[r2SCAN] Ti5Se4 (space group I4/m), (110) surface: workfunction = 3.58 eV
[RPBE] In2 Sb1 Te3 (001) surface (space group Immm): workfunction = 4.27 eV
[r2SCAN] Cu2 V1 (001) surface (space group I4/mmm): workfunction = 3.93 eV
[r2SCAN+rVV10] Nd3 O1 Zn1 (010) surface (space group Cmcm): workfunction = 3.19 eV
[r2SCAN] C15 ZrCo2 (211) surface: workfunction = 4.02 eV
[r2SCAN] Mo2 Ta1 Ti2 (12-35) surface (space group R-3m): workfunction = 3.74 eV
[r2SCAN] Nb3Mo2Ru (space group P4/mmm), (213) surface: workfunction = 3.88 eV
[r2SCAN] Sc5 Te3 (10-10) surface (space group P63/mcm): workfunction = 3.47 eV
[r2SCAN+rVV10] Mn1 Pa1 Si2 (010) surface (space group Pnma): workfunction = 3.82 eV
[r2SCAN] As2 Ga2 Mg1 (10-14) surface (space group R-3m): workfunction = 4.02 eV
[r2SCAN] B4 Gd1 Mn1 (041) surface (space group Pbam): workfunction = 3.79 eV
[r2SCAN+rVV10] Au2 Sc2 Tl1 (211) surface (space group P4/mbm): workfunction = 3.87 eV
[r2SCAN] full-Heusler LiPd2Ge (110) surface: workfunction = 4.15 eV
[r2SCAN] La2 Sb1 Sn1 (111) surface (space group Cmcm): workfunction = 3.45 eV
[r2SCAN] Cu1 Ti3 (110) surface (space group P4/mmm): workfunction = 4.02 eV
[r2SCAN] LaCu2In (space group Fm-3m), (110) surface: workfunction = 2.93 eV